Calculated properties

With HSE06 on r2SCAN geometries, we obtain for C (space group Fd-3m) (under a constant hydrostatic tension of 2 GPa, in tension along [111], other stresses relaxed, stress and strain counted from the hydrostatic state) (remark: not checked against measurements) an estimated ideal tensile strength σ_ideal at the r2SCAN peak-stress strain of 95.4 GPa.

With RPBE, we obtain for TiSi₂ (space group Fddd, #70) (C54 structure, axes b < a < c, in tension along [010], other stresses relaxed) (remark: the same calculation in r2SCAN missed its lab check) a theoretical tensile strength, taken at the first true-stress peak of 25.3 GPa.